Computed values

interstitial F in the subsurface of Si-terminated NiSi$_{2}$(111), 2.0 F/nm², most stable site at a depth of 2.58–5.16 Å by r2SCAN+rVV10 on rescaled rev-vdW-DF2 geometries (remark: the same calculation in rev-vdW-DF2 missed its lab check on pure metals) => absorption energy E$_{abs}$ of F referenced to HF(g) − 1/2 H$_{2}$(g) (negative when exothermic) 2.44 eV, ΔE relative to on-surface F 4.15 eV
methylated amorphous SiO$_{2}$ with 2.8 Si-CH$_{3}$/nm² and 1.4 OH/nm² (model of SiOCH), reaction O-H* + AlCl3 → O-AlCl2* + HCl, 1.45 nm² supercell, gas pressure 10 Pa by transition-state theory on rev-vdW-DF2//r2SCAN+rVV10 (remark: this method missed its lab check on sticking probabilities; a lower path may exist; one patch of a glass that a learned potential made; the slab may have a lower form) => Arrhenius activation energy of the surface reaction starting from the adsorbed state at 250 °C 0.56 eV, base-10 logarithm of the unimolecular rate constant from the adsorbed state in s⁻¹ at 250 °C 7.4, base-10 logarithm of the reverse rate coefficient in s⁻¹ at 250 °C 11.9, base-10 logarithm of the reactive sticking coefficient, 250 °C 0.0
otherwise clean Si(001)-2×1, with one P atom just under the site, reaction SiH2Cl* → SiHCl* + H* (decomposition of an adsorbed fragment; the group's H moves to a surface Si atom that is three or more bonds from its site, and its Si atom bonds to a surface Si atom that is two bonds from its site) at the two atoms of one dimer (Si-SiH2Cl and Si-Cl), 2.36 nm² cell by transition-state theory on HSE06-D3(BJ)//r2SCAN+rVV10 (remark: r2SCAN+rVV10 missed its lab check on barriers; a bare dimer is flat rather than buckled in some state; a spin crossing wasn't calculated; its electronic state is in doubt) => decadic logarithm of the kinetic constant for passing over the barrier, k in s⁻¹, at 400 °C 6.3, decadic logarithm of the kinetic constant for passing over the barrier, k in s⁻¹, at 600 °C 7.8, decadic logarithm of the kinetic constant for passing over the barrier, k in s⁻¹, at 800 °C 8.8, decadic logarithm of the kinetic constant for passing over the barrier, k in s⁻¹, at 1000 °C 9.4
wurtzite AlN co-doped with Be (8.33% of cation sites) and Hf (8.33% of cation sites), fully relaxed, single Al$_{40}$Be$_{4}$Hf$_{4}$N$_{48}$ SQS by r2SCAN+rVV10 => average Born effective charge of Al perpendicular to the c axis 2.56 e, mean c-axis Born effective charge of Al 2.74 e, average Born effective charge of Be perpendicular to the c axis 1.83 e, mean c-axis Born effective charge of Be 1.94 e, average Born effective charge of Hf perpendicular to the c axis 3.53 e, mean c-axis Born effective charge of Hf 4.09 e
two-atom system of uncharged V and Cs in free space, most stable electronic state found within the spin-unrestricted approach by scalar-relativistic r2SCAN => net number of unpaired spins at a separation of 1.3 Å 4, net number of unpaired spins at a separation of 1.4 Å 4, net number of unpaired spins at a separation of 1.5 Å 4, net number of unpaired spins at a separation of 1.6 Å 4, net number of unpaired spins at a separation of 1.8 Å 4, net number of unpaired spins at a separation of 2 Å 6
Co native oxide surface model: wurtzite CoO(0001), 5.7 OH/nm², all bridging, reaction Ru(EtCp)2 → C14H17Ru* + H* (by C-H scission; Ru(EtCp)2 = bis(ethylcyclopentadienyl)ruthenium) at a full inhibitor layer of aniline (bound by aniline + OH* → C6H6N* + H2O; 3.6 per nm²), supercell area of 1.40 nm² by r2SCAN+rVV10 (remark: not checked against measurements; an unconfirmed saddle) => transition-state energy referenced to the reactants at infinite separation 0.94 eV, E$_{a}$ from the adsorbed state 1.70 eV, change in transition-state energy on inhibition, inhibited minus uninhibited, most favourable site on each surface 0.84 eV
a-Si$_{3}$N$_{4}$ with an areal density of 4.3 per nm² for NH$_{2}$ and 4.3 per nm² for NH, reaction [C4H10O3Si]H* + HfCp(NMe2)3 → [C4H10O3Si]Hf(C5H5)(NMe2)2* + HNMe2 (HfCp(NMe2)3 = (cyclopentadienyl)tris(dimethylamido)hafnium) at a full inhibitor layer of butyltrihydroxysilane (bound by Si(nBu)(OH)3 + NH2* → SiC4H11O3* + NH3; 3.4 per nm²), less one molecule per cell,, supercell area of 1.16 nm² by ωB97M-V//r2SCAN+rVV10 (remark: not checked against measurements; its edge-sharing tetrahedra may be unusually reactive; one patch of a glass that a learned potential made; the reference layer relaxed to a lower form; the slab has a lower form) => transition-state energy referenced to the reactants at infinite separation -1.16 eV, E$_{a}$ from the adsorbed state 0.07 eV, adsorbed-product state energy with respect to the isolated reactants -2.14 eV, reaction energy to the fully separated products, referenced to the separated reactants -1.61 eV
clean amorphous InGaZnO$_{4}$ surface, O atom (in HO2; bonded to H and O, and to Zn of the surface) of reacted H2O2 (split into HO2 (on Zn) and H (on O)), θ = 0.86 nm⁻² by PBEsol ΔSCF on r2SCAN+rVV10 geometries (remark: its lab check passed, but had no case like this; one small patch, and a learned potential made the glass; other products may be lower; less sure, as electrons probably drifted into a level that the hole pulls down) => E$_{B}$(O 1s) (adsorbate-free surface E$_{vac}$ = 0, calibrated to one experimental line) 540.08 eV, XPS chemical shift of O 1s from the substrate component 3.99 eV
HfO$_{2}$(-111) (monoclinic, hydroxylated, terminal OH 2.3/nm², bridging OH 2.3/nm²), band of the umbrella of CH3 bonded to Si (3 modes per cell) at the reacting site after the step O-H* + SiMe3Cl → O-SiMe3* + HCl, simulation cell of 1.3 nm² by r2SCAN+rVV10 (remark: not checked against measurements; the product may have lower forms) => infrared band strength per cell for out-of-plane polarisation 22 km/mol
amorphous Ga2O3, O atom (neighbours Ga at 1.86 Å (which has 4 O), Ga at 1.88 Å (4 O), Ga at 1.94 Å (6 O)), defect-free, quenched sample 2, 1 eV broadening, energy scale calibrated to ZnO's measured peak by r2SCAN with a full core hole (remark: not checked against measurements; a learned potential made the glass) => maximum cross-section σ$_{max}$ of the 1st of 4 O K-edge absorption peaks 1.20 Mb, O K-edge XAS intensity at the top of peak 2 of 4 (as a cross section) 1.11 Mb, O K-edge XANES peak cross-section (peak 3 of 4) 0.36 Mb, oxygen K-edge X-ray absorption cross section at peak 4 of 4 0.37 Mb
gaseous Al(HCOO)Cl2 by ωB97X-D3(BJ) => μ$_{tot}$ 3.37 D
sinoite (disilicon dinitride oxide), oxygen on the nitrogen site (O$_\text{N}$), charge +1, C1 symmetry, atom: the defect's O, with 3 Si as neighbours by RPBE at r2SCAN's lattice => ω$_{E}$ (stiffest axis, all other atoms clamped) 635 cm-1
gaseous LaCl3(thf), thf: tetrahydrofuran by PBE0-D3(BJ) => molecular dipole 6.13 D, orbital energy of the HOMO -8.34 eV, computed HOMO–LUMO gap 7.25 eV, zero-point correction 318.7 kJ/mol, standard molar entropy at 298 K 498 J/(mol K), harmonic vibrational frequency of the most intense IR band 308 cm-1
amorphous 3:1:1 indium-gallium-zinc oxide, O atom (bonded to 2 In and 1 Ga at 1.84 to 2.14 Å), quenched sample no. 1, free of defects by HSE06 on r2SCAN geometries (remark: such values missed their lab check; a learned potential made the glass) => C_Q(¹⁷O) 5.09 MHz
gas-phase reaction HMe-amd → CH3NC(CH3)NH + CH3, HMe-amd: N,N'-dimethylacetamidine by a collision-limit estimate on r2SCAN-D4//PBE0-D3(BJ) with Lindemann falloff (remark: not checked against measurements) => upper-limit log10 k (k in s⁻¹) at 300 °C with 100 Pa of N$_{2}$ as bath gas -8.6
wurtzite Al0.67Sc0.33N with Ga on 16.7% of the cation sites, (0001) film at +1% biaxial strain, one quasi-random Al24Sc16Ga8N48 cell by HSE06 on r2SCAN+rVV10 geometries (remark: this method missed its lab check) => computed band-gap energy (counting any defect levels) 4.33 eV